{"formula": "As₂Cu₅O₁₂", "sg": "P1̄", "xc": "DFT (r2SCAN)", "electron density of states mass [m_e]": 3.6, "effective density of conduction states at 300 K [per cm³]": 1.7e+20, "distance to the next conduction band of its spin [eV]": 0.09, "hole mass [m_e]": 7.5, "hole density of states mass [m_e]": 9.0, "effective density of valence states at 300 K [per cm³]": 6.7e+20}
{"formula": "Ba5PbI4", "sg": "I4/m", "xc": "r2SCAN+rVV10", "mean Bader basin volume (Ba) [Å³]": 32.0, "mean Bader basin volume (Pb) [Å³]": 64.3, "mean Bader basin volume (I) [Å³]": 52.3}